{"compound": "monoclinic HfO₂", "space_group": "P2₁/c, No. 14", "system": "In_{Hf}–La_{Hf} pair, charge -1, spin 1/2, about C1 symmetry, nucleus: Hf with 7 O at 2.01 to 2.34 Å, 2.17 Å from the atom with the most spin", "method": "r2SCAN on HSE06 geometries", "remark": "this charge is never the stable one; the isotropic part lacks core polarization", "¹⁷⁷Hf isotropic hyperfine parameter a_iso [MHz]": -22.3, "dipolar ¹⁷⁷Hf hyperfine coupling constant T (A∥ = a_iso + 2T) [MHz]": -0.80}